1. Na3B5O9·H2O [Pca21]: r2SCAN meta-GGA band-gap shift per unit pressure 92.7 meV/GPa, calculated slope of Eg versus the natural logarithm of volume -6.70 eV, calculated dE_g^dir/d ln V -6.70 eV, bulk modulus B 72.3 GPa